- Y<sub>3</sub>Pd<sub>2</sub>Hg<sub>4</sub> (space group C2/m): DFT-PBEsol DOS near E<sub>F</sub> (about ±0.2 eV) 0.494 states/eV per atom
- W (space group Fd-3m), (001) biaxial strain, ε = +1.5%: DFT-PBEsol DOS near E<sub>F</sub> (about ±0.2 eV) 1.306 states/eV per atom, strain energy E<sub>s</sub> 3.389 meV/atom, average of the two in-plane principal stresses (tension taken as positive) 2.580 GPa
- Rh8Fe (space group I4/mmm), at 4 GPa: BEEF-vdW DOS near E<sub>F</sub> (about ±0.2 eV) 1.329 states/eV per atom, spin polarization around the Fermi energy 19.19 %, highest spin moment of any atom 2.680 μ_B
- Nb7Mo (space group I4/mmm): DFT-HSE06 DOS near E<sub>F</sub> (about ±0.2 eV) 1.015 states/eV per atom, elastic stiffness coefficient c<sub>13</sub> 146.8 GPa, elastic stiffness coefficient c<sub>33</sub> 288.2 GPa